According to r²SCAN+rVV10, the band of the free N-H stretch of weakly hydrogen-bonded NH2 bonded to Hf and Si (one mode per cell) at the reacting site after the step N-H* + HfCl4 → N-HfCl3* + HCl on α-cristobalite SiO2(101) surface with 4.9 NH2/nm² (1.6 nm² cell) (remark: such values missed their lab check in r2SCAN+rVV10; one of several forms of this termination; the product may have lower forms; rough for a hydrogen-bonded group) has an anharmonic frequency (Morse estimate) of 3364 cm^-1. According to r²SCAN+rVV10, the band of the N-H stretch of hydrogen-bonded NH bonded to two Si (the lower in wavenumber of 2 such; one mode per cell) at the reacting site after the step N-H* + SiCl4 → N-SiCl3* + HCl on β-Si3N4(0001) with 6.0 NH2 and 6.0 NH per nm² (1.5 nm² cell) (remark: such values missed their lab check in r2SCAN+rVV10; the product may have lower forms; rough for a hydrogen-bonded group) has an anharmonic frequency (Morse estimate) of 2740 cm^-1.